Compound & System & Method & Remark & Initial-state C 1s core-level binding-energy shift relative to the perfect crystal, averaged over 2 atoms 1.8 Å from the defect center [eV] & Initial-state C 1s core-level binding-energy shift relative to the perfect crystal, averaged over 2 atoms 1.9 Å from the defect center [eV] & Initial-state C 1s core-level binding-energy shift relative to the perfect crystal, averaged over 4 atoms 2.4 Å from the defect center [eV] & Initial-state C 1s core-level binding-energy shift relative to the perfect crystal, averaged over 2 atoms 2.6 Å from the defect center [eV] & C 1s binding-energy shift from the defect-free crystal in the initial-state approximation (average of 2 atoms 2.7 Å from the defect center, 3rd highest shift of 3 distinct groups at that distance) [eV] & Initial-state chemical shift of the carbon 1s binding energy with respect to the defect-free host, averaged over 3 atoms 2.7 Å from the defect centre (2nd of 3 environments at that distance in descending order of value) [eV] \\
\hline
diamond (C) & Pt$_{\mathrm{C}}$ defect, net charge 0 e & r2SCAN meta-GGA & such values missed their lab check; the ground state's spin is unsure; one k-point can split like atoms by about 0.3 eV & -1.46 & 0.02 & 0.12 & 0.17 & -0.34 & 0.02 \\